DFT results

Task: estimate the ωB97M-V//r²SCAN+rVV10 result for the reaction C3H9Si* + NH3 → C3H11NSi + H* at a full inhibitor layer of (dimethylamino)trimethylsilane (bound by SiMe3(NMe2) + H* → SiC3H9* + C2H7N; 2.8 per nm²) on amorphous SiO2 with 4.1 OH per nm² (1.45 nm² cell) (remark: r2SCAN+rVV10 missed its lab check on layers' densities and losses; one patch of a glass that a learned potential made; the slab has a lower form).
Answer: Ea from the adsorbed state 1.30 eV, ΔE‡ relative to the separated reactants 0.94 eV, reaction energy from the separated reactants to the adsorbed products 0.34 eV, reaction energy from the separated reactants to the separated products 1.10 eV and desorption energy of the gaseous by-product 0.77 eV